Calculated properties

According to HISS, W on the In site complexed with a F interstitial in IGZO (P2/m) (ordered cation arrangement, at the In site with 6 O nearest neighbours, mean distance 2.19 Å, net magnetization 0 μB in charge state +2 and 1 μB in charge state +1, metastable structure in charge state +1) (remark: this method missed its lab check) has a (2+/+) CTL above the VBM of 2.74 eV and a (2+/+) CTL below the CBM of 1.31 eV.
At the HISS level, Si on the C site complexed with an O interstitial in 4H-silicon carbide (C_k site, net magnetic moment 1 μB when the charge is +1 and 0 μB when it is 0) (remark: one charge is never the lowest (negative U); this method missed its lab check) shows a (+/0) CTL above the VBM of 1.34 eV and a (+/0) CTL below the CBM of 2.34 eV.
At the DFT-HSE06 level, an isolated Cl adatom on a freestanding 2H-phase WS2 monolayer biaxially stretched by 2% (remark: such values missed their lab check) shows a (+/0) CTL above the VBM of 0.19 eV, a (+/0) CTL below the CBM of 1.69 eV, an absolute (+1/0) transition level (vacuum level = 0) of -5.84 eV, a (0/-) CTL above the VBM of 1.25 eV, a (0/-) CTL below the CBM of 0.63 eV and an absolute (0/-1) transition level (vacuum level = 0) of -4.78 eV.
According to DFT-HSE06, substitutional defect As_Mo in an unsupported 2H-MoS2 sheet one monolayer thick (remark: such values missed their lab check) has a (-/2-) CTL above the VBM of 2.68 eV, a (-/2-) CTL below the CBM of -0.46 eV and an absolute (-1/-2) transition level (vacuum level = 0) of -3.69 eV.
At the r2SCAN+rVV10 with HSE06 band edges level, Sn on the Te site in ordered Mg0.75Cd0.25Te (P-43m) (alloy with an ordered atomic arrangement) (remark: spin-orbit coupling matters here, and is left out; the host's gap may be too narrow) shows a (2+/0) CTL above the VBM of 0.93 eV, a (2+/0) CTL below the CBM of 1.82 eV, a (0/-) CTL above the VBM of 1.73 eV and a (0/-) CTL below the CBM of 1.03 eV.
At the DFT-HSE06 level, interstitial Pd in rutile GeO2 (P42/mnm) (remark: a lower state may be missing; less sure for a partly filled d or f shell; the host's gap may be too narrow; this method missed its lab check) shows a (+/0) CTL above the VBM of 3.07 eV and a (+/0) CTL below the CBM of 0.71 eV.
According to DD-PBE0 on r2SCAN geometries, interstitial Ga in OH-containing a-SiO2 at one OH group per six Si (averaged over cells with only the lowest-energy site of each counted) (remark: not checked against measurements; the glass is a bond-switching model) has a (3+/+) CTL above the VBM of 3.42 eV and a (+/0) CTL above the VBM of 7.31 eV.
According to DFT-HSE06, F on the P site in gallium phosphide (remark: a charge may not be stable) has a (0/2-) CTL above the VBM of 1.97 eV and a (0/2-) CTL below the CBM of 0.29 eV.
According to DD-r2SCAN, Al on the Si site complexed with As on the Si site in α-quartz silica (μ_tot(q = -1) = 1 μB, μ_tot(q = -2) = 0 μB) (remark: one charge is never the lowest (negative U); the pair isn't bound at some charges) has a (-/2-) CTL above the VBM of 7.30 eV and a (-/2-) CTL below the CBM of 3.28 eV.
At the DD-RSH-CAM level, a W interstitial in zinc orthostannate (P4122) (remark: a lower state may be missing; the guest may have taken a host atom's site; spin-orbit coupling matters here, and is left out; less sure for a partly filled d or f shell; an unsure finite-size correction; the host's gap may be too wide; this method missed its lab check) shows a (6+/5+) CTL above the VBM of 1.74 eV and a (6+/5+) CTL below the CBM of 3.04 eV.
According to DD-RSH-CAM, a Ru interstitial in α-tin monoxide (P4/nmm) (remark: an unsure finite-size correction; a lower state may be missing; less sure for a partly filled d or f shell; a charge may not be stable; the host's gap may be too wide; this method missed its lab check) has a (2+/+) CTL above the VBM of 0.34 eV and a (+/0) CTL above the VBM of 0.53 eV.
At the DFT-r2SCAN level, N on O's site next to Nb on Hf's site in monoclinic HfO2 (P21/c) (in its lowest form at each charge) (remark: the pair may not be bound; its two charges lie on unlike sites or axes; not checked against measurements) shows a (-/2-) CTL above the VBM of 4.13 eV, a pressure derivative of the (-1/-2) level position above the valence-band maximum of 34 meV/GPa and a pressure coefficient of the (-1/-2) transition level relative to the conduction band, as depth below the CBM of -28 meV/GPa.
At the DFT-r2SCAN level, Ni on Zn's site in zinc-blende ZnS (F-43m) (in its lowest form at each charge) (remark: not checked against measurements) shows a (0/-) CTL above the VBM of 1.86 eV, a pressure derivative of the (0/-1) level position above the valence-band maximum of -19 meV/GPa and a pressure coefficient of the (0/-1) transition level relative to the conduction band, as depth below the CBM of 77 meV/GPa. Experimentally, ZnS (phase not stated) has a defect level above the valence band of 2.46 eV (for Ni, acceptor (-/0), substitutional on cation site).
At the DD-r2SCAN level, a vacancy of C next to a vacancy of C in C (Fd-3m) (net spin 0 μB at charge +2 and 1 μB at charge +1) shows a (2+/+) CTL above the VBM of 0.18 eV and a (2+/+) CTL below the CBM of 5.40 eV.
At the DD-RSH-CAM level, Cu on In's site in InAl3As4 (P-43m) (an ordered alloy) (remark: may be too deep; less sure for a partly filled d or f shell; this method missed its lab check) shows a (0/-) CTL above the VBM of 0.25 eV, a (0/-) CTL below the CBM of 2.00 eV, a (-/2-) CTL above the VBM of 1.47 eV and a (-/2-) CTL below the CBM of 0.79 eV.
At the DFT-r2SCAN level, Bi on Si's site next to interstitial N in diamond cubic Si (Fd-3m) (net spin 1 μB at charge +1 and 0 μB at charge 0) (remark: this method missed its lab check) shows a (+/0) CTL above the VBM of 0.14 eV and a (+/0) CTL below the CBM of 0.63 eV.
At the r2SCAN+rVV10 with HSE06 band edges level, a Pd interstitial in wurtzite cadmium selenide (P63mc) (remark: a lower state may be missing; spin-orbit coupling matters here, and is left out; less sure for a partly filled d or f shell; a charge may not be stable) shows a (2+/+) CTL above the VBM of 0.05 eV and a (2+/+) CTL below the CBM of 1.53 eV.
At the DD-r2SCAN level, Be on the Ga site complexed with P on the N site in gallium nitride (minimum-energy configuration at every charge state) (remark: not checked against measurements) shows a (0/-) CTL above the VBM of 1.41 eV, a pressure derivative of the (0/-1) level position above the valence-band maximum of 6 meV/GPa and a pressure coefficient of the (0/-1) transition level relative to the conduction band, as depth below the CBM of 32 meV/GPa.
According to DD-r2SCAN, C on the B site complexed with Si on the B site in c-boron nitride (minimum-energy configuration at every charge state) (remark: the pair may not be bound; not checked against measurements) has a (2+/0) CTL above the VBM of 4.24 eV, a pressure derivative of the (+2/0) level position above the valence-band maximum of 7 meV/GPa and a pressure coefficient of the (+2/0) transition level relative to the conduction band, as depth below the CBM of -3 meV/GPa.
At the r2SCAN with HSE06 band edges level, Fe on the Ta site in Aurivillius-phase strontium bismuth tantalate (Cmc21) (remark: less sure for a partly filled d or f shell; the host's gap is unsure; this method missed its lab check) shows a (2-/3-) CTL above the VBM of 3.43 eV and a (2-/3-) CTL below the CBM of 0.34 eV.
At the DFT-HSE06 level, Si on the Te site in zinc telluride (remark: spin-orbit coupling matters here, and is left out; a charge may not be stable) shows a (+/0) CTL above the VBM of 0.11 eV and a (+/0) CTL below the CBM of 2.22 eV.
At the r2SCAN with HSE06 band edges level, Be on the Zr site in ordered Hf0.5Zr0.5O2 (P21) (alloy with an ordered atomic arrangement) (remark: the host's gap may be too narrow; the carriers probably lie mostly on the host's atoms) shows a (3+/2+) CTL above the VBM of 0.78 eV and a (3+/2+) CTL below the CBM of 4.93 eV.
At the DD-r2SCAN level, a H interstitial complexed with interstitial O in cubic indium oxide (M_tot = 1 μ_B at q = +2, M_tot = 0 μ_B at q = +1, metastable state at q = +1) (remark: the pair isn't bound at some charges) shows a (2+/+) CTL above the VBM of 1.11 eV and a (2+/+) CTL below the CBM of 2.41 eV.
According to G₀W₀@r2SCAN + r2SCAN relaxation energies, Bi on the Se site in ordered Mg0.125Zn0.875Se (F-43m) (site 16e of an ordered alloy, 4 Zn neighbours, ⟨d⟩ = 2.47 Å) (remark: spin-orbit coupling matters here, and is left out; the host's gap may be too narrow; not converged with the cell's size; not checked against measurements) has a (0/-) CTL above the VBM of 1.49 eV.
At the DD-r2SCAN level, Si on Hf's site in HfSiO4 (I41/amd) (net spin 1 μB at charge +1 and 0 μB at charge 0) (remark: the same atoms are lower as another defect) shows a (+/0) CTL above the VBM of 1.39 eV and a (+/0) CTL below the CBM of 7.19 eV.
According to r2SCAN+rVV10 with HSE06 band edges, Re on the Sb site in α-antimony telluride (remark: an unsure finite-size correction; spin-orbit coupling matters here, and is left out; less sure for a partly filled d or f shell; a charge may not be stable; this method missed its lab check) has a (0/-) CTL above the VBM of 0.39 eV and a (0/-) CTL below the CBM of 0.05 eV.
At the DFT-HSE06 level, C on O's site in rutile SnO2 (P42/mnm) (net spin 0 μB at charge 0 and 1 μB at charge -1) (remark: one charge is never the lowest (negative U); a lower electronic state was found) shows a (0/-) CTL above the VBM of 2.10 eV and a (0/-) CTL below the CBM of 0.76 eV.
At the DFT-HSE06 level, W on Al's site in Ga7AlAs8 (F-43m) (an ordered alloy) (remark: spin-orbit coupling matters here, and is left out; less sure for a partly filled d or f shell) shows a (+/0) CTL above the VBM of 0.96 eV and a (+/0) CTL below the CBM of 0.53 eV.
According to DD-r2SCAN, Ti on Si's site next to a vacancy of N in β-Si3N4 (P63/m) (on the N site with 3 Si neighbours at a mean 1.73 Å, net spin 0 μB at charge +1 and 1 μB at charge 0) has a (+/0) CTL above the VBM of 2.30 eV and a (+/0) CTL below the CBM of 4.65 eV.
At the r2SCAN with HSE06 band edges level, Pt on the Ti site in PZT 50/50 (R3m) (remark: spin-orbit coupling matters here, and is left out; less sure for a partly filled d or f shell; may be too deep; the host's gap is unsure) shows a (0/2-) CTL above the VBM of 2.74 eV and a (0/2-) CTL below the CBM of 1.14 eV.
At the DD-RSH-CAM level, Pt on Al's site in Al7BN8 (Cm) (an ordered alloy, on the 4b site with 4 N neighbours at a mean 1.90 Å) (remark: spin-orbit coupling matters here, and is left out; less sure for a partly filled d or f shell) shows a (+/0) CTL above the VBM of 2.44 eV, a (+/0) CTL below the CBM of 3.46 eV, a (0/-) CTL above the VBM of 3.09 eV, a (0/-) CTL below the CBM of 2.80 eV, a (-/3-) CTL above the VBM of 4.03 eV and a (-/3-) CTL below the CBM of 1.86 eV.
According to DD-RSH-CAM, N on O's site in rhombohedral YOF (R-3m) (remark: the host's gap may be too wide; this method missed its lab check) has a (4+/2+) CTL above the VBM of 3.09 eV, a (4+/2+) CTL below the CBM of 5.44 eV, a (0/-) CTL above the VBM of 3.90 eV and a (0/-) CTL below the CBM of 4.63 eV.